Computed values

MS-B86bl run on Cr3Ti2 (I4/mmm) finished: average DOS within approximately ±0.2 eV of the Fermi level = 1.394 states/eV per atom
MGGAC run on C2H6O2S (Cmcm) finished: hole effective mass (harmonic mean over directions) = 2.250 m₀
hybrid DFT (HSE06) run on Sn2MgBr6 (C2/m) finished: theoretical direct gap E_g,dir = 3.654 eV, hole effective mass (harmonic mean over directions) = 1.078 m₀
r²SCAN+D3(BJ) run on V2Se (P4/nmm) finished: lattice constant a = 3.131 angstrom, c-axis length = 9.486 angstrom, D_calc = 6.460 g/cm^3, ⟨d_NN⟩ = 2.535 angstrom, smallest first-neighbour distance of selenium = 2.503 angstrom, maximum first-shell bond length around selenium = 2.619 angstrom